Simulation summary

Compound	Space group	Case	Method	Remark	Result
In-Ga-Zn oxide (amorphous, 4:1:1 metal atomic ratio)	-	O atom (bonded to 3 In and 1 Zn; 3.98 Å from the defect) at an O vacancy (charge +2; the missing O was bonded to 3 In and 1 Ga; nearest metals Ga at 1.6 Å, In at 2.1 Å, In at 2.5 Å, In at 2.8 Å and In at 3.3 Å)	DFT-r2SCAN	such values missed their lab check; a learned potential made the glass	quadrupole coupling C_Q of ¹⁷O 2.28 MHz; field-gradient asymmetry η 0.88
methylated amorphous SiO2 (a model of SiOCH), with 2.8 Si-CH3 and 1.4 OH per nm²	-	reaction O-H* + Hf(NO3)4 → O-Hf(NO3)3* + HNO3, 1.45 nm² cell	rev-vdW-DF2//r2SCAN+rVV10	not checked against measurements; one patch of a glass that a learned potential made; other bonds change too; the product isn't quite the equation's; the slab may have a lower form	reaction energy (from the separated reactants to the separated products) -0.17 eV
Ag segregant at the Σ11 (332)[1-10] STGB in fcc Cu	-	1.20 nm² per solute atom	RPBE	only its sign in r2SCAN was checked against measurements	Rice-Wang change in the work of separation per solute atom (negative if embrittling) (solute left where the cleavage finds it) -0.12 eV
InGaZnO4 in the amorphous state	-	O atom (bonded to 2 In, 1 Ga and 1 Zn; 2.75 Å from the defect) at an O vacancy holding two H (charge 0; as one H on metal and a hydroxyl; the missing O was bonded to 3 In; nearest metals In at 2.0 Å, In at 2.1 Å, In at 2.3 Å, Zn at 3.0 Å and Zn at 3.2 Å)	DFT-r2SCAN	such values missed their lab check; a learned potential made the glass; it may ionize in a larger cell; includes a lasting rearrangement of the glass	quadrupole coupling C_Q of ¹⁷O 1.81 MHz; field-gradient asymmetry η 0.44
O vacancy filled by one H in amorphous In-Ga-Zn oxide, In:Ga:Zn atomic ratio 2:3:1	-	average over sites	HSE06 (relaxed in HSE06)	a learned potential made the glass; not checked against measurements; in r2SCAN it would probably ionise first at some sites	lowest single-hop barrier (charge +1, from H on metal to a hydroxyl) 1.31 eV; lowest single-hop barrier (charge +1, H moves among the metals) 1.27 eV
4H-SiC	P63mc	C on Si's site next to interstitial C, 4H polytype, charge +2, Cs symmetry, local vibrational mode: the highest of 5, shared by the defect's C and C	DFT-r2SCAN	-	harmonic wavenumber 1427 cm-1; harmonic wavenumber (¹³C in place of ¹²C at both of the defect's C) 1372 cm-1
beta-gallium oxide	-	Mg_Ga–V_O center, charge 0, spin 1/2, on the O site with 3 Ga at a mean 1.91 Å and the Ga site with 6 O at a mean 2.00 Å, about C1 symmetry, nucleus: O with 3 Ga at 1.85 to 1.91 Å, 3.47 Å from the atom with the most spin	DD-PBE0 on HSE06 geometries	this charge is never the stable one	isotropic ¹⁷O hyperfine coupling a -16.5 MHz; axial ¹⁷O hyperfine coupling b (A∥ = a + 2b) -2.10 MHz; quadrupole coupling eQVzz/h of ¹⁷O 6.92 MHz; net spin on the atom (in its Voronoi cell) 0.019 electrons
inward diffusion of C at the stepped Mo(321) surface	-	1.8 C atoms/nm², from its most stable site up to 2.15 Å deep to that 2.15 to 4.3 Å deep	RPBE on rescaled rev-vdW-DF2 geometries	-	overall barrier (without zero-point energy) 1.90 eV
anatase polymorph of TiO2 with 1 Sc and 1 V incorporated substitutionally at Ti sites for every 16 formula units	-	most stable configuration found, fully relaxed cell, P1 symmetry, ideal anatase axes with a ≤ b	DFT (LDA)	the same calculation in r2SCAN+rVV10 missed its lab check; the cell is polar, so this may be a frozen ferroelectric's response	soft-mode frequency along a 254 cm-1; soft-mode frequency along b 252 cm-1; soft-mode frequency along c 332 cm-1; soft-mode share of the ionic permittivity along a 0.37; soft-mode share of the ionic permittivity along b 0.34; soft-mode share of the ionic permittivity along c 0.16
a free-standing (110) film of 3 cation layers cut from monoclinic (P21/c) ZrO2	-	bare	HSE06 on r2SCAN+rVV10 geometries	not checked against measurements	surface energy (mean of both faces) 1.7 J/m²; energy relative to the bulk monoclinic (P21/c) phase 1365.1 meV per cation; magnitude of the difference between its faces' vacuum levels 0.12 eV
isolated neutral F–Cr atom pair	-	lowest electronic state found, head-on collision, vs. center-of-mass energy	scalar-relativistic Hartree-Fock	not checked against measurements	distance of closest approach (at 1000 eV) 0.3873 Å; distance of closest approach (at 3000 eV) 0.2397 Å
single In adatom on uncoated TiN(100)	-	-	r2SCAN+rVV10	the program warned about an electronic state	distance to the nearest N atom (at the easiest hop's saddle) 2.68 Å; height above the clean surface's outermost atom (at the easiest hop's saddle) 2.26 Å; Bader charge (at the easiest hop's saddle) 0.06 e; magnitude of its Hirshfeld spin moment (at the easiest hop's saddle) 0.00 μB